{"compound": "wolfram", "space_group": "Pm3̄n", "system": "(110) biaxial strain, ε_∥ = +2.4%, ε_⊥ = 0", "method": "EAM (force field)", "frequency of the lowest Γ-point optical mode (negative values denote imaginary frequencies) [cm⁻¹]": 99.10}
{"compound": "C5P4", "space_group": "R3c", "system": "at 1.5 GPa", "method": "rVV10", "frequency of the lowest Γ-point optical mode (negative values denote imaginary frequencies) [cm⁻¹]": 41.66}
{"compound": "Ta₂WTi", "space_group": "Fm3̄m", "system": "same cell size and shape as Ta₂WCu", "method": "HSE06", "frequency of the lowest Γ-point optical mode (negative values denote imaginary frequencies) [cm⁻¹]": 129.1}
{"compound": "YVN₂", "space_group": "P6₃/mmc", "method": "PET-OMat-S (machine-learned potential)", "frequency of the lowest Γ-point optical mode (negative values denote imaginary frequencies) [cm⁻¹]": 100.5}
{"compound": "Co₃Rh", "space_group": "Pm3̄m", "method": "PBEsol", "frequency of the lowest Γ-point optical mode (negative values denote imaginary frequencies) [cm⁻¹]": 143.2}
{"compound": "Cu2NiSiO4", "space_group": "P2/m", "system": "+1.6% uniaxial strain along [001]", "method": "r2SCAN", "frequency of the lowest Γ-point optical mode (negative values denote imaginary frequencies) [cm⁻¹]": 90.12}
{"compound": "LaTlSSe", "space_group": "P6̄m2", "method": "PBEsol", "frequency of the lowest Γ-point optical mode (negative values denote imaginary frequencies) [cm⁻¹]": 34.11, "one-third of the trace of the high-frequency dielectric tensor": 7.721, "directionally averaged long-wavelength refractive index": 2.779, "birefringence (n_e − n_o)": 0.047}
{"compound": "RbKCsRhH₆", "space_group": "P3m1", "method": "PBEsol", "frequency of the lowest Γ-point optical mode (negative values denote imaginary frequencies) [cm⁻¹]": 33.70, "one-third of the trace of the high-frequency dielectric tensor": 2.757, "directionally averaged long-wavelength refractive index": 1.661, "birefringence (n_e − n_o)": 0.029}
{"compound": "CoSiN₂", "space_group": "P6₃/mmc", "system": "same cell size and shape as CoCN₂", "method": "PBEsol", "frequency of the lowest Γ-point optical mode (negative values denote imaginary frequencies) [cm⁻¹]": -247.7}
{"compound": "MgBeGe₂P₄", "space_group": "I4̄", "system": "(110) biaxial strain, ε_∥ = +2%, ε_⊥ = 0", "method": "r2SCAN", "frequency of the lowest Γ-point optical mode (negative values denote imaginary frequencies) [cm⁻¹]": 128.7}
{"compound": "In4AlPSb4", "space_group": "R3m", "method": "PBEsol", "frequency of the lowest Γ-point optical mode (negative values denote imaginary frequencies) [cm⁻¹]": 25.70}
{"compound": "YSi₂TaS₈", "space_group": "I4̄m2", "method": "MACE-MPA-0 (machine-learned potential)", "frequency of the lowest Γ-point optical mode (negative values denote imaginary frequencies) [cm⁻¹]": -40.67}
{"compound": "Rh₂CuInB", "space_group": "P4/mmm", "method": "MACE-MPA-0 (machine-learned potential)", "frequency of the lowest Γ-point optical mode (negative values denote imaginary frequencies) [cm⁻¹]": 76.19}
{"compound": "Ti₃Mo₂", "space_group": "I4/mmm", "method": "PBEsol", "frequency of the lowest Γ-point optical mode (negative values denote imaginary frequencies) [cm⁻¹]": 58.69}
{"compound": "BaNi₂P₂", "space_group": "I4/mmm", "method": "CHGNet 0.3.0 (machine-learned potential)", "frequency of the lowest Γ-point optical mode (negative values denote imaginary frequencies) [cm⁻¹]": 71.24}
{"compound": "Rb2NaAsBr2Cl4", "space_group": "I4/mmm", "method": "PET-MAD-S 1.6 (machine-learned potential)", "frequency of the lowest Γ-point optical mode (negative values denote imaginary frequencies) [cm⁻¹]": -42.99}